First-principles data

When CH3I* → CH3* + I* on Mo(321) is calculated with optB88-vdW//rev-vdW-DF2 (remark: the same calculation in rev-vdW-DF2 missed its lab check), the forward barrier Ea,fwd, referenced to the adsorbed reactant is 0.08 eV and the Ea,app (from the gas-phase reactant) is -1.23 eV.